LiB12C2 in Pm, no. 6 | DFT (r2SCAN) | B p partial density of states at the Fermi level: 0.175 per eV per atom of any kind
ZrRe4B4 in P4_2/n, no. 86 | DFT (r2SCAN) | B p partial density of states at the Fermi level: 0.056 per eV per atom of any kind